Computed values

At the DFT (LDA) level, triclinic Zn12Sb5As3O24 (#1) (remark: doubtful: it includes the strain energy of another functional's geometry) shows an E_mix (ref. Zn3As2O6 and Zn3Sb2O6, both P21/c) of 6.373 meV/atom.